Simulation summary

monoclinic HfO2(-111) with hydroxyl coverages of 2.3 OH/nm² (terminal) and 2.3 OH/nm² (bridging), reaction O-H* + TaCl5 → O-TaCl4* + HCl (first ligand exchange), periodic surface cell, 1.31 nm² by r2SCAN+rVV10 (remark: other bonds change too) => zero-point correction to the adsorption energy before reaction 0.03 eV, zero-point correction to the reaction energy (from the separated reactants to the separated products) -0.11 eV
amorphous In-Ga-Zn-O (In:Ga:Zn = 2:1:1), O atom (bonded to 1 In and 2 Ga; 3.60 Å from the defect) at an O vacancy holding one H (charge -1; as H on metal; the missing O was bonded to 3 In and 1 Zn; nearest metals Ga at 1.6 Å, In at 1.7 Å, In at 2.4 Å, Zn at 3.0 Å and In at 3.6 Å) by r²SCAN (remark: such values missed their lab check; a learned potential made the glass; metals trap two of the electrons, and in HSE06 such forms are almost never as stable as charge +1) => quadrupole coupling C_Q of ¹⁷O 5.97 MHz, field-gradient asymmetry η 0.24
unmodified TiN (100) surface, ordered monolayer of the thiol C11H24OS (R-SH → RS* + ½ H2, R = 11-hydroxyundecyl), grafting density 3.74 molecules/nm², 1 per simulation cell by rev-vdW-DF2 (remark: not checked against measurements) => reaction energy per molecule (from the uncoated surface and the gas, negative if favourable) -2.08 eV, reaction energy per area (from the uncoated surface and the gas, negative if favourable) -7.8 eV/nm², work function of the uncoated surface 3.20 eV
CoSi2 (Fm-3m, No. 225), Co_{i} by r2SCAN + dilute-defect thermodynamics (remark: not checked against measurements) => effective formation energy at low temperature (stoichiometric crystal) 0.56 eV
substrate-free Hf0.5Zr0.5O2 film 6 cation layers thick, cut parallel to the (-111) plane of the monoclinic P21/c crystal, Hf and Zr in alternate planes, bare, doped with 2 N for O and 1 O vacancy per 44 Å² cell, dopants in the second cation layer by r2SCAN on r2SCAN+rVV10 geometries (remark: not checked against measurements; includes a move of the O vacancy to the surface) => solution energy (taking up NH3 and giving off H2O) 2.807 eV per N, change on doping in the vacuum-level step (face near the dopants minus far face) -0.56 eV
an isolated pair of neutral S and Tl atoms, lowest electronic state found, relative to the separate atoms by scalar-relativistic PBE0 (remark: not checked against measurements; lacks spin-orbit coupling, which matters here) => interaction energy (1.6 Å apart) 8.744 eV, interaction energy (1.8 Å apart) 1.347 eV, interaction energy (2 Å apart) -1.697 eV, interaction energy (2.2 Å apart) -2.730 eV
bare Ru(0001), dicarbonyl(cyclopentadienyl)(ethyl)ruthenium adsorbed on a full inhibitor layer of bis(dimethylamino)dimethylsilane (bound by SiMe2(NMe2)2 → SiC6H17N2* + ½ H2; 1.9 per nm²), less one molecule per cell,, 1.57 nm² cell by transition-state theory on r2SCAN+rVV10 (remark: not checked against measurements; with estimated vibrations) => Arrhenius activation energy of molecular desorption (250 °C) 2.54 eV, log10 of the prefactor of molecular desorption in s⁻¹ (250 °C) 19.9, log10 of the rate constant of molecular desorption in s⁻¹ (150 °C) -10.4, log10 of the rate constant of molecular desorption in s⁻¹ (250 °C) -4.6, log10 of the rate constant of molecular desorption in s⁻¹ (350 °C) -0.7
180° DW on (11-20) in wurtzite-type Al0.917Sc0.083N, a-plane (armchair) inversion domain boundary, one random occupation of 240 lattice sites by PBEsol on r2SCAN+rVV10 geometries (remark: not checked against measurements) => wall energy 260 mJ/m², mean barrier for the wall to move one step, held flat 255 mJ/m²
InGaZnO4 (amorphous), O atom (bonded to 1 In, 1 Ga and 2 Zn; 3.10 Å from the defect) at interstitial H (charge -1; as a hydroxyl; nearest metals Ga at 2.6 Å, Zn at 2.6 Å, Zn at 2.7 Å, In at 3.0 Å and Ga at 3.2 Å) by r²SCAN (remark: not checked against measurements; a learned potential made the glass; it may ionize in a larger cell; metals trap two of the electrons, and in HSE06 such forms are almost never as stable as charge +1; includes a lasting rearrangement of the glass; without the cell's charged background, about 0.2 eV higher per unit of positive charge; with the core hole its sign may differ) => initial-state O 1s binding-energy shift (relative to its element's mean in the defect-free film) -0.24 eV, initial-state O 1s binding-energy shift (relative to the same atom without the defect) -0.33 eV
amorphous In-Ga-Zn-O (In:Ga:Zn = 3:1:1), O atom (neighbours Zn at 1.97 Å (which has 4 O), In at 2.17 Å (6 O), In at 2.18 Å (6 O), In at 2.25 Å (6 O); 2.49 Å from the defect) with the most spin in its sphere at interstitial H (charge 0; as H on metal; nearest metals Zn at 1.7 Å, In at 1.9 Å, In at 3.4 Å, In at 3.5 Å and Zn at 3.6 Å) by LAK on r2SCAN geometries (remark: a learned potential made the glass; the structure isn't a minimum in HSE06; this form is never the stable one in HSE06) => isotropic ¹⁷O hyperfine coupling -46.0 MHz, principal ¹⁷O hyperfine value (smallest in size) -10.0 MHz, principal ¹⁷O hyperfine value (middle in size) -10.0 MHz, principal ¹⁷O hyperfine value (largest in size) -119 MHz
one Cu atom on a free-standing trigonal-prismatic (1H) MoS2 monolayer lacking one S atom in the upper face and the S atom directly beneath it by r2SCAN+rVV10 (remark: not checked against measurements) => barrier to pass through the sheet from where it lands 3.00 eV
CHOH adsorbed on Ir(111) precovered with 11.6 F per nm², 1.03 nm² cell by rev-vdW-DF2 => net Bader charge on the adsorbate 0.54 e, work function change on adsorption -0.52 eV, highest harmonic wavenumber of the adsorbate 2921 cm-1
4H-SiC (P63mc), F on C's site next to P on Si's site, 4H polytype, charge +1, spin 1/2, on the hexagonal site of Si and the quasi-cubic site of C, about C1 symmetry, nucleus: F with 2 Si at 1.77 Å, part of the defect, 2.58 Å from the atom with the most spin by PBEsol on HSE06 geometries => net spin on the atom (in its Voronoi cell) 0.060 electrons
non-crystalline In-Ga oxide of metal composition In:Ga = 1:5, H atom (neighbours Ga at 1.57 Å (which has 3 O); nearest O at 2.66 and 2.73 Å) at an O vacancy holding one H (charge 0; as H on metal; the missing O was bonded to 1 In and 2 Ga; nearest metals Ga at 1.9 Å, In at 2.1 Å, Ga at 2.1 Å, Ga at 3.1 Å and Ga at 3.6 Å) by HSE06 on r2SCAN geometries (remark: not checked against measurements; a learned potential made the glass; this form is never the stable one in HSE06) => isotropic ¹H hyperfine coupling 61.4 MHz, principal ¹H hyperfine value (smallest in size) 55.0 MHz, principal ¹H hyperfine value (middle in size) 56.7 MHz, principal ¹H hyperfine value (largest in size) 72.5 MHz
the reaction AlH3(N(CH3)3)* → AlH2(N(CH3)3)* + H* on W(110) by RPBE//rev-vdW-DF2 (remark: it probably has a faster way to split) => activation barrier from the adsorbed reactant 0.10 eV, energy of the transition state relative to the gas-phase reactant -2.83 eV
F-adsorbed Ge(100) (θ = 7.8 F/nm², clean starting surface: p(2×2), buckled dimers), removal of one surface atom as GeF4(g), 1.28 nm^2 surface supercell by rev-vdW-DF2//r2SCAN+rVV10 (remark: not checked against measurements; a rebuilt layer, which a real surface needn't reach; an upper bound) => removal energy (at the easiest site found, with any ligands taken from the surface) 2.49 eV
CO + bare rutile SnO2(110) system, 0.78 intact molecules per nm² by r2SCAN+rVV10 (remark: electrons probably enter the slab's conduction band, so it's sensitive to the cell and method; a lower structure may have been missed; a bond of the surface opens) => nonlocal dispersion term of the adsorption energy -0.12 eV, zero-point energy change on adsorption 0.14 eV, highest harmonic wavenumber of the adsorbate 1876 cm-1
clean RuAl(110) slab, surface Ru atom (bonded to 6 Al and 4 Ru, and to Cl of the adsorbate; level with the adsorbate-free surface's top heavy atom; one of 2 alike) beside reacted MoCl5 (split into Cl4Mo (on Al and Ru) and Cl (on Al and Ru)), coverage = 1.00/nm2 by r2SCAN on r2SCAN+rVV10 geometries (remark: other products may be lower) => Bader charge of Ru (ground state) -1.60 e, Bader charge of Ru (with the core hole, counting its charge) -1.46 e, range of the initial-state Ru 3d5/2 shifts over the like atoms (highest less lowest) 0.17 eV
Si–N scission by H2O (aq, H3PO4-assisted) at corner Si(OH)-NH of cage Si4(NH)6 (Si3N4 cluster model, H at other corners), associative pathway, 3 additional explicit waters, etchant concentration 1 mol/L by PBE0-D3(BJ)/SMD//B3LYP-D4 (remark: this method missed its lab check; in ωB97M-V/SMD it lies below a neighboring minimum, so is no barrier from that side) => Gibbs energy of the sixth transition state relative to the separated reactants (Si-N breaks, 25 °C) -18.2 kJ/mol
I_Se in free-standing monolayer 2H-WSe2 by r2SCAN+rVV10 (remark: not checked against measurements) => formation energy when neutral (from solid I and solid Se) 2.49 eV
gas-phase reaction AlEt2Cl + H2O → AlEt2(OH) + HCl by transition-state theory on ωB97M(2)//ωB97M-V (remark: not checked against measurements; the saddle lies below the separated products; the reactants first form a complex; the barrier from the reactants' complex may be much higher) => log10 of the rate per molecule in s⁻¹ under 100 Pa of the co-reactant (200 °C) 2.1, log10 of the rate per molecule in s⁻¹ under 100 Pa of the co-reactant (300 °C) 2.2, log10 of the rate per molecule in s⁻¹ under 100 Pa of the co-reactant (400 °C) 2.3
monoclinic (P21/c) HfO2 with Mg on 3.12% of the cation sites and compensating vacancies on 1.56% of the O sites, clamped to the polar phase's (111) plane at -1% biaxial strain, in its own lowest orientation, one quasi-random Hf31MgO63 cell by r2SCAN+rVV10 (remark: the monoclinic phase is strongly distorted) => mean Bader charge of Mg 1.77 e, mean Bader charge of Hf 2.73 e, mean Bader charge of O -1.37 e
gas-phase dissociative electron attachment e⁻ + CF3CF=CHF → CHF=CF⁻ + CF3, parent molecule: (Z)-1,2,3,3,3-pentafluoropropene by CCSD(T)//ωB97X-D3(BJ) (remark: not checked against measurements) => thermochemical threshold energy at 0 K 2.68 eV
Cd adatom on substrate-free graphene with a 5/7-ring tilt grain boundary of misorientation 21.8° by r2SCAN+rVV10 (remark: not checked against measurements) => barrier to pass through the sheet from where it lands 9.70 eV
electron-induced loss of a singly charged hydrogen cation from gas-phase BH(NH2)2 leaving neutral B(NH2)2 and 2 free electrons by B2GP-PLYP-D3(BJ)//ωB97X-D3(BJ) (remark: not checked against measurements) => thermochemical threshold energy at 0 K 18.07 eV
the gas-phase ligand exchange AlH(CH3)2 + SiH2Cl2 → AlH2(CH3) + SiHCl2CH3 by CCSD(T)//ωB97X-D3(BJ) (remark: not checked against measurements) => reaction enthalpy at 298 K -13.8 kJ/mol
reaction TaCp(CO)4(g) + 3/2 [Al(N(CH3)2)3]2(g) → Al3Ta(s) + CpH(g) + 9 CH3NCH2(g) + 4 CO(g) + 4 H2(g) by ωB97M(2) with measured sublimation enthalpies and rev-vdW-DF2's formation energy of the solid (remark: the same calculation in ωB97M-V missed its lab check) => reaction enthalpy at 298 K 17.47 eV
gaseous Ru(OH)2, name: dihydroxoruthenium by PBE0-D3(BJ)//ωB97X-D3(BJ) => electronic energy of the triplet relative to the quintet 0.63 eV
gaseous TiOI, name: iodooxotitanium by PBE0-D3(BJ)//ωB97X-D3(BJ) (remark: not checked against measurements; probably a little low, as the bonds to iodine come out too short) => anion vertical detachment energy 1.72 eV
a-Al2O3 with a surface OH coverage of 7.2 per nm², reaction O-H* + HfCp(OMe)3 → O-Hf(OMe)3* + CpH (HfCp(OMe)3 = (cyclopentadienyl)trimethoxohafnium), simulation cell cross-section 1.11 nm² by ωB97M-V//r2SCAN+rVV10 (remark: not checked against measurements; one patch of a glass that a learned potential made; other bonds change too; the slab has a lower form) => reaction energy (from the separated reactants to the adsorbed products) -2.96 eV, reaction energy (from the separated reactants to the separated products) -2.30 eV, desorption energy of the gaseous product 0.66 eV
isolated Sb atom on a suspended pristine InSe monolayer, at its final position after adsorption by r2SCAN+rVV10 => Bader charge of Sb 0.07 e, Hirshfeld moment of Sb 2.60 μB, net spin moment 3 μB, shortest Sb-Se distance 3.60 Å
Si–Si hydrolysis of Si(SiH3)(OH)2-SiH3 (silicon cluster model, aqueous, H3PO4-assisted), 3 extra explicit H2O, [etchant] = 1 M, direct route, no adduct by LC-ωPBE-D3(BJ)/SMD//B3LYP-D4 (remark: this method missed its lab check) => Gibbs energy barrier at 25 °C (largest rise from the reactants or any minimum reached first) 106.3 kJ/mol, log10 of the Eyring rate per bond in s⁻¹ (25 °C, 1 mol/L of etchant) -5.8